DFT results

Within HSE06+D3(BJ), arsenic [Imma] is found to have a density of states within about 0.4 eV of the Fermi level of 0.078 states/eV per atom.

Within DFT (PBEsol), HfTi2MoC2N2 [C2] (C2 order) is found to have a density of states within about 0.4 eV of the Fermi level of 0.361 states/eV per atom and an energy relative to the Imm2 order of -11.36 meV/atom.